Simulation summary

Compound & Space group & Theory & Result \\
\hline
Ba3AsN & Pnma & r2SCAN+rVV10 & distance to the next valence band 0.00 eV \\
Cr3Ir7 & C2/m & r2SCAN & states at the Fermi level 0.64 per eV per atom \\